NV⁻ in diamond with cap Ge+Ge and back Ge at (+2, +2, −2)% strain, 0.57% ¹³C by VASP (PBE) and PyCCE => number of nuclear quantum memories per colour centre 0.167, free-induction decay time T_2* 4.14 µs, spin-echo coherence time 1.70 ms
3C-SiC:NV⁻ (2.3% C-13, 2.1% Si-29) with one back Sn at an applied strain of (−0.7, −0.7, 0)% by r2SCAN hyperfine tensors => number of nuclear quantum memories per colour centre 0.538
NV⁻ center in 3C-SiC with 1.1% ¹³C and 2.5% ²⁹Si under (+0.8, +0.8, 0)% strain by VASP (HSE06) and PyCCE => number of nuclear quantum memories per colour centre 0.372, free-induction decay time T_2* 2.93 µs, spin-echo coherence time 2.00 ms